Calculated properties

| Compound | Symmetry | System | Theory | E_vac − EF [eV] |
|---|---|---|---|---|
| Gd2Sb(110) surface | I4/mmm, tetragonal | - | r²SCAN+rVV10 | 3.42 |
| Ag5Cd4Li(122) surface | P-1, triclinic | - | DFT-r2SCAN | 4.31 |
| Bi2SbSe(0001) surface | R-3m, rhombohedral | - | r²SCAN+rVV10 | 4.65 |
| CaInY(0001) surface | P63/mmc, hexagonal | - | DFT-r2SCAN | 2.63 |
| La3Pd4(3-2-12) surface | R-3, rhombohedral | - | DFT-r2SCAN | 2.99 |
| BaPtSi3(110) surface | I4mm, tetragonal | - | DFT-r2SCAN | 3.42 |
| HgK(010) surface | P-1, triclinic | - | DFT-r2SCAN | 2.21 |
| Pu2Si3(010) surface | Cmcm, orthorhombic | - | DFT-r2SCAN | 2.44 |
| TaV2C2 | R-3m | (01-15) surface | DFT-r2SCAN | 4.12 |
| BCMo2(010) surface | Cmcm, orthorhombic | - | DFT-r2SCAN | 4.11 |
| Ag5Na(10-10) surface | P6/mmm, hexagonal | - | DFT-r2SCAN | 3.17 |
| Ge2Te3(01-15) surface | R-3m, rhombohedral | - | r²SCAN+rVV10 | 5.16 |